The reaction C4H11O3Si* + H2 → Si(nBu)(OH)3 + H* at a full inhibitor layer of butyltrihydroxysilane (bound by Si(nBu)(OH)3 → SiC4H11O3* + ½ H2; 5.4 per nm²) on pristine Cu(111) (surface cell area 1.48 nm², p = 10 Pa) was studied in transition-state theory on r2SCAN+rVV10 (remark: this method missed its lab check on layers' densities and losses; may be too slow, as its settled product isn't used; the reference surface relaxed to a lower form; the saddle may be that of another motion; the top comes before the co-reactant splits), where its log10 kr (reverse reaction, kr in s⁻¹) at 250 °C equals 6.3 and its log10 of the reaction probability at 250 °C equals -14.4. The reaction Ru(EtCp)2 → C14H17Ru* + H* (by C-H scission; Ru(EtCp)2 = bis(ethylcyclopentadienyl)ruthenium) at a full inhibitor layer of (dimethylamino)trimethylsilane (bound by SiMe3(NMe2) → SiC5H14N* + ½ H2; 2.2 per nm²) on pristine Ru(10-10) (surface cell area 0.92 nm², p = 10 Pa) was studied in transition-state theory on r2SCAN+rVV10 (remark: not checked against measurements; r2SCAN+rVV10's magnetism here may be an artefact; with estimated vibrations), where its log10 kr (reverse reaction, kr in s⁻¹) at 250 °C equals 6.0 and its log10 of the reaction probability at 250 °C equals -0.2.